the gas-phase dissociative ionization e⁻ + ZnMe(hfac) → ZnMe + hfac⁺ (rearranged) + 2 e⁻ (hfac: hexafluoroacetylacetonato) was studied in B2GP-PLYP-D3(BJ)//ωB97X-D3(BJ) (remark: not checked against measurements), where its thermochemical threshold energy at 0 K equals 14.60 eV.
Within CCSD(T)//ωB97X-D3(BJ), the gas-phase electron-impact dissociative ionization e + IrH(CO)₃ → Ir(CO)₃⁺ + H + 2e (remark: not checked against measurements) is found to have a thermochemical threshold energy at 0 K of 11.00 eV.
Within ωB97M-V//ωB97X-D3(BJ), ion-pair production in the gas phase (e + SiH₂Br → SiH₂⁺ + Br⁻ + e) (remark: not checked against measurements) is found to have a thermochemical threshold energy at 0 K of 8.66 eV.
Within r²SCAN-D4//ωB97X-D3(BJ), the gas-phase dissociative ionization e⁻ + Rh(MeCp)(cod) → Rh(cod)⁺ + MeCp + 2 e⁻ (cod: 1,5-cyclooctadiene) (remark: not checked against measurements) is found to have a thermochemical threshold energy at 0 K of 9.75 eV.
Within B2GP-PLYP-D3(BJ)//ωB97X-D3(BJ), the gas-phase dissociative ionization e⁻ + ZnEt(NiPr2) → Zn(NiPr2)⁺ + C2H5 + 2 e⁻ (remark: not checked against measurements; a ground state's spin is unsure) is found to have a thermochemical threshold energy at 0 K of 9.91 eV.
the gas-phase ion-pair formation e⁻ + NHiPr → (CH3)2CNH⁺ + H⁻ + e⁻ (parent molecule: isopropylaminyl radical) was studied in B2GP-PLYP-D3(BJ)//ωB97X-D3(BJ) (remark: not checked against measurements), where its thermochemical threshold energy at 0 K equals 9.45 eV.
the gas-phase dissociative ionization e⁻ + BHMe2 → BHMe + CH3⁺ + 2 e⁻ was studied in r²SCAN-D4//ωB97X-D3(BJ) (remark: not checked against measurements), where its thermochemical threshold energy at 0 K equals 14.29 eV.
the gas-phase dissociative ionization e⁻ + MoO2(acac) → MoO(acac)⁺ + O + 2 e⁻ (acac: acetylacetonato) was studied in B2GP-PLYP-D3(BJ)//ωB97X-D3(BJ) (remark: not checked against measurements), where its thermochemical threshold energy at 0 K equals 13.14 eV.
Within B2GP-PLYP-D3(BJ)//ωB97X-D3(BJ), dissociative electron attachment to gas-phase W(PF₃)₂ forming PF₃⁻ and W(PF₃) (remark: not checked against measurements; a ground state's spin is unsure) is found to have a thermochemical threshold energy at 0 K of 2.38 eV.
Within r²SCAN-D4//ωB97X-D3(BJ), the gas-phase dissociative electron attachment e⁻ + Co(MeCp)(CO)2 → Co(CO)2 + MeCp⁻ (remark: not checked against measurements) is found to have a thermochemical threshold energy at 0 K of 2.25 eV.
the reaction MoO₂Cl(OH)(g) + e⁻ → MoOCl(OH)⁻(g) + O(g) was studied in ωB97M-V//ωB97X-D3(BJ) (remark: not checked against measurements; unsure, as CCSD(T) disagrees), where its thermochemical threshold energy at 0 K equals 4.29 eV.
the electron-induced heterolysis Cu(NH₂)₂ → Cu(NH₂)⁺ + NH₂⁻ in the gas phase was studied in B2GP-PLYP-D3(BJ)//ωB97X-D3(BJ) (remark: not checked against measurements; the double hybrid and the other functionals disagree), where its thermochemical threshold energy at 0 K equals 9.21 eV.
Within CCSD(T)//ωB97X-D3(BJ), the EI fragmentation AsH₂(NH₂) + e⁻ → [NH₂]⁺ + AsH₂ + 2e⁻ (gas phase) (remark: not checked against measurements) is found to have a thermochemical threshold energy at 0 K of 13.81 eV.
Within CCSD(T)//ωB97X-D3(BJ), the gas-phase ion-pair formation e⁻ + OsS2 → OsS⁺ + S⁻ + e⁻ (remark: not checked against measurements; some of this molecule's thresholds have a large triples correction; a ground state's spin is unsure) is found to have a thermochemical threshold energy at 0 K of 11.19 eV.
Within PBE0-D3(BJ)//ωB97X-D3(BJ), dissociative electron ionization of gaseous Si(CF₃)₄ to CF₃, rearranged Si(CF₃)₃⁺ and 2e⁻ (remark: not checked against measurements) is found to have a thermochemical threshold energy at 0 K of 10.01 eV.
Within CCSD(T)//ωB97X-D3(BJ), the gas-phase dissociative ionization e⁻ + Al(iBu)Cl2 → AlCl2 + iBu⁺ (rearranged) + 2 e⁻ (remark: not checked against measurements) is found to have a thermochemical threshold energy at 0 K of 10.03 eV.
the gas-phase dissociative electron attachment e⁻ + ZrF4(NHMe2) → ZrF3(NHMe2)⁻ + F was studied in r²SCAN-D4//ωB97X-D3(BJ) (remark: not checked against measurements), where its thermochemical threshold energy at 0 K equals 6.49 eV.
Within r²SCAN-D4//ωB97X-D3(BJ), the gas-phase ion-pair formation e⁻ + HfCpCl → HfCl⁺ + Cp⁻ + e⁻ (remark: not checked against measurements; a ground state's spin is unsure) is found to have a thermochemical threshold energy at 0 K of 9.86 eV.
Within r²SCAN-D4//ωB97X-D3(BJ), dissociative electron attachment to gas-phase Sn(O₂CH)₂ forming O₂CH⁻ and Sn(O₂CH) (remark: not checked against measurements) is found to have a thermochemical threshold energy at 0 K of 0.80 eV.
Within ωB97M-V//ωB97X-D3(BJ), the gas-phase dissociative electron attachment e⁻ + BBrI2 → BI2 + Br⁻ (remark: not checked against measurements) is found to have a thermochemical threshold energy at 0 K of 0.96 eV.
the EI fragmentation Ir(CO)(PH₃) + e⁻ → [PH₃]⁺ + Ir(CO) + 2e⁻ (gas phase) was studied in PBE0-D3(BJ)//ωB97X-D3(BJ) (remark: not checked against measurements), where its thermochemical threshold energy at 0 K equals 11.58 eV.
the gas-phase dissociative ionization e⁻ + SnMe → Sn⁺ + CH3 + 2 e⁻ was studied in r²SCAN-D4//ωB97X-D3(BJ) (remark: not checked against measurements), where its thermochemical threshold energy at 0 K equals 9.36 eV.
Within r²SCAN-D4//ωB97X-D3(BJ), the gas-phase dissociative ionization e⁻ + MoCpCl(CO) → MoCpCl⁺ + CO + 2 e⁻ (remark: not checked against measurements) is found to have a thermochemical threshold energy at 0 K of 8.23 eV.
the gas-phase dissociative electron attachment e⁻ + Ir(iPr-amd) → Ir + iPr-amd⁻ (iPr-amd: N,N'-diisopropylacetamidinato) was studied in ωB97M-V//ωB97X-D3(BJ) (remark: not checked against measurements; includes a large, rough spin-orbit shift), where its thermochemical threshold energy at 0 K equals 1.20 eV.
the gas-phase dissociative electron attachment e⁻ + GeMe3(dmae) → GeMe3 + dmae⁻ (dmae: 2-dimethylaminoethoxo) was studied in B2GP-PLYP-D3(BJ)//ωB97X-D3(BJ) (remark: not checked against measurements), where its thermochemical threshold energy at 0 K equals 2.32 eV.
Within ωB97M-V//ωB97X-D3(BJ), the reaction InF(OH)(g) + e⁻ → In(OH)⁻(g) + F(g) (remark: not checked against measurements) is found to have a thermochemical threshold energy at 0 K of 2.81 eV.
Within CCSD(T)//ωB97X-D3(BJ), the gas-phase dissociative electron attachment e⁻ + AsH2(NCO) → AsH(NCO) + H⁻ (remark: not checked against measurements) is found to have a thermochemical threshold energy at 0 K of 2.22 eV.
the gas-phase ion-pair formation e⁻ + ZrCl3(OEt) → ZrCl2(OEt)⁺ + Cl⁻ + e⁻ was studied in r²SCAN-D4//ωB97X-D3(BJ) (remark: not checked against measurements), where its thermochemical threshold energy at 0 K equals 8.45 eV.
Within ωB97M-V//ωB97X-D3(BJ), the gas-phase DEA reaction SiH₂Cl + e⁻ → SiHCl + H⁻ (remark: not checked against measurements) is found to have a thermochemical threshold energy at 0 K of 1.61 eV.
Within r²SCAN-D4//ωB97X-D3(BJ), the gas-phase DEA reaction AlHCl₂ + e⁻ → AlCl₂ + H⁻ (remark: not checked against measurements) is found to have a thermochemical threshold energy at 0 K of 2.70 eV.
the gas-phase dissociative ionization e⁻ + Mg(NH2)(OiPr) → Mg(OiPr) + NH2⁺ + 2 e⁻ was studied in ωB97M-V//ωB97X-D3(BJ) (remark: not checked against measurements), where its thermochemical threshold energy at 0 K equals 14.73 eV.
Within ωB97M-V//ωB97X-D3(BJ), ion-pair production in the gas phase (e + NbOBr₂ → NbBr₂⁺ + O⁻ + e) (remark: not checked against measurements; unsure, as CCSD(T) disagrees) is found to have a thermochemical threshold energy at 0 K of 13.69 eV.